First-principles data

DFT (r2SCAN) predicts that monoclinic InCsS2 (C2/c) has a formation energy per atom of -1.16 eV/atom.
DFT (r2SCAN) gives tetragonal Al2ZrSi (I-4m2) a formation energy per atom of -0.47 eV/atom.